DFT results

- monoclinic CaCuScSe3 (P2_1/m, #11): r²SCAN lattice constant a 7.958 Å, cell parameter along the b axis 3.890 Å, length of lattice vector c 8.824 Å
- palladium tetrafluoride, (100)-cut slab, about 12 Å thick: GGA-PBEsol lattice constant a 5.949 Å, cell parameter along the b axis 9.313 Å, average nearest-neighbor distance 1.884 Å, thickness between the outermost atoms 11.44 Å
- orthorhombic GeSi9Sn2 (Pmm2, #25): r²SCAN lattice constant a 3.989 Å, cell parameter along the b axis 3.992 Å, length of lattice vector c 16.99 Å
- rhombohedral BaLaTe2 (R3m, #160), Eu-on-Ba substitution (EuBa), 1 in 7: GGA-PBEsol lattice constant a 4.520 Å, length of lattice vector c 24.52 Å, mean dopant-site bond length (CN = 6) 3.324 Å, lattice volume change on a per-atom basis -1.353 %
- tetragonal Se4V5 (I4/m, #87), Cd-on-vanadium substitution (Cd_{V}) (7-fold site), 1 in 15: GGA-PBEsol lattice constant a 9.217 Å, length of lattice vector c 3.366 Å, mean dopant-site bond length (CN = 7) 2.669 Å, lattice volume change on a per-atom basis 3.620 %
- tetragonal AlAs4GaIn2 (I-42m, #121): r²SCAN lattice constant a 5.875 Å, length of lattice vector c 11.83 Å
- monoclinic AsSb2Sc4Te (P2/m, #10), Ge-on-As substitution (GeAs), 1 in 4: r²SCAN lattice constant a 7.089 Å, cell parameter along the b axis 4.080 Å, length of lattice vector c 7.088 Å, mean dopant-site bond length (CN = 6) 2.784 Å, lattice volume change on a per-atom basis 0.226 %
- triclinic C6Nb2Ta3Ti (P-1, #2): r²SCAN lattice constant a 3.147 Å, cell parameter along the b axis 5.448 Å, length of lattice vector c 8.324 Å
- tetragonal Al6AuBa (P4/mmm, #123): r²SCAN lattice constant a 4.470 Å, length of lattice vector c 8.493 Å
- tetragonal platinum(II) sulfide (P4_2/m, #84), W-on-Pt substitution (WPt) (site 3 of 3), 1 in 16: r²SCAN lattice constant a 6.450 Å, length of lattice vector c 6.681 Å, mean dopant-site bond length (CN = 4) 2.448 Å, lattice volume change on a per-atom basis 0.987 %
- TaPd6Al (P4/mmm), In substituting for Pd (next to 4 Al and 8 Pd), 1 in 24: r²SCAN lattice constant a 3.939 Å, length of lattice vector c 7.749 Å, mean dopant-site bond length (CN = 12) 2.835 Å, lattice volume change on a per-atom basis 1.216 %
- cubic Co2MnSn (Fm-3m, #225), vanadium-on-Co substitution, 1 in 16: r²SCAN (remark: doubtful) lattice constant a 5.978 Å, mean dopant-site bond length (CN = 8) 2.638 Å, lattice volume change on a per-atom basis 1.394 %